wurtzite CdS (P6_3mc), bromine-on-sulfur substitution, 1 of 18 replaced by SCAN → calculated largest energy gap near the Fermi level 1.408 eV, calculated HOMO-LUMO gap 0.000 eV [lab value: undoped CdS (P63mc): band gap 2.4 eV (bulk)]
GaAlN2 (P3m1), neutral aluminum antisite on the gallium site (site 1 of 3), periodic cell with 48 atoms by GGA-PBEsol → calculated largest energy gap near the Fermi level 2.716 eV, calculated HOMO-LUMO gap 2.716 eV
LiPSe2 (Cc), I substituting for Se (2-fold site), under +2.4% of biaxial strain in the (100) plane (on the ordered crystal's own axes), 1 in 16 by r2SCAN+D3(BJ) → calculated largest energy gap near the Fermi level 0.424 eV, calculated HOMO-LUMO gap 0.000 eV
GeSi3O8 (Immm), neutral germanium antisite on the silicon site (site 2 of 2), periodic cell with 36 atoms by HSE06@PBE → calculated largest energy gap near the Fermi level 5.418 eV, calculated HOMO-LUMO gap 5.418 eV